| Formula | Space group | Case | Functional | Electron affinity [eV] |
|---|---|---|---|---|
| (001)-oriented AgBaI$_3$ surface | C2/m | 15.2 Å thick layer | GGA-PBEsol | 2.54 |
| CsInBr3 | P-1 | (010) surface, 7.5 Å film | HISS | 2.41 |
| H$_2$LiN | C2/c | two-dimensional (2D) nanosheet, 2-layer-thick film | r²SCAN+D3(BJ) | 1.22 |
| (110)-oriented ordered Sr$_{0.75}$Ca$_{0.25}$S surface | P4/mmm | 11.8 Å thick layer | HISS | 1.56 |
| (001)-oriented CaF$_6$Sn surface | Fm-3m | 4.2 Å thick layer | HSE | 2.87 |
| Li2SrSe2 | P-3m1 | (11-20) surface, 12.9 Å film | SG4 | 1.88 |
| (110)-oriented HMgN surface | Ama2 | 5.3 Å thick layer | r²SCAN | 2.41 |
| (110)-oriented ordered GeS$_{0.5}$Te$_{0.5}$ surface | P2$_1$/m | 13.1 Å thick layer | r²SCAN | 4.10 |